DFT results

[r2SCAN+rVV10] isolated Ti adatom on Zn(0001) (remark: this method missed its lab check on metal adatoms; functionals disagree on its spin): adatom adsorption energy, E_ads = E(slab+atom) − E(slab) − E(atom) = -2.357 eV
[r2SCAN on r2SCAN+rVV10 geometries] clean (010) face of orthorhombic NiSi (Pnma, shortest axis b), reacted TiI4 (split into I2Ti (on Ni and Si), I (on Si) and I (on Ni)), coverage 0.89 per nm² (remark: the thin slab distorts; the surface is metastable, as it has a lower form; other products may be lower): electron work function (EWF) with adsorbate = 4.93 eV
[DD-r2SCAN] monoclinic HfO2 (P21/c), W on Hf's site next to a vacancy of Hf, net spin 0 μB at charge 0 and 1 μB at charge -1 (remark: one charge is never the lowest (negative U); such values missed their lab check): classical (Franck-Condon) emission energy for radiative electron capture at charge 0 = 1.58 eV
[r2SCAN on r2SCAN+rVV10 geometries] α-cristobalite SiO2 (101) with silanol number α_OH = 4.9 nm⁻² (single silanols), C atom (in a molecule with no bond to the surface; bonded to 2 H, N and C; one of 2 alike) of intact adsorbed tetramethylethylenediamine, coverage 0.61 per nm²: initial-state Bader charge of C (no core hole) = 0.37 e, atoms-in-molecules (AIM) charge on C with the core vacancy present and its charge counted = -0.74 e, adsorbate Bader electron gain in the core-hole state (overstates charge transfer) = 0.07